HSE06 run on m-hafnium(IV) oxide, defect pair of La incorporated on the Hf sublattice and Sn incorporated on the Hf sublattice, charge 0, spin 1/2, about C1 symmetry, nucleus: Hf with 7 O at 2.03 to 2.21 Å, 2.18 Å from the atom with the most spin (remark: the isotropic part lacks core polarization) finished: Hf-177 isotropic HFCC = -10.3 MHz, axial part (A∥ − A_iso)/2 of the ¹⁷⁷Hf hyperfine tensor = -0.55 MHz
r2SCAN+rVV10 run on α-cristobalite SiO2(101) with 4.9 single silanols per nm², band of the bend of OH bonded to Si (mixed with the Si-O stretch of OH bonded to Si; motion of the slab's own bonds; 5 modes per cell) at the reacting site after the step O-SiMe3* + Si2Cl6 → O-Si(SiCl3)Cl2* + SiMe3Cl (earlier: SiMe3(NMe2) binds at O-H and loses NMe2 as HNMe2; SiCl3 = trichlorosilyl), 1.6 nm² cell (remark: such values missed their lab check in r2SCAN+rVV10; the product may have lower forms) finished: harmonic vibrational frequency (intensity-weighted average) = 875 cm^-1, harmonic frequency with H replaced by D = 722 cm^-1